Simulation summary

PBEsol run on Si-doped rutile TiO2 (1 Si replacing Ti in 8 formula units), film orientation: (110), biaxial strain: -2%, SG: C2/m, axes: ideal rutile cell, a ≤ b, T: 0 K, single domain, constant strain (remark: the same calculation in r2SCAN+rVV10 missed its lab check; for one orientation of the dopants; undoped rutile TiO2 comes out much too soft) finished: min. principal dielectric constant (static) = 40.8, intermediate principal static dielectric constant = 58.9, max. principal static k-value = 64.3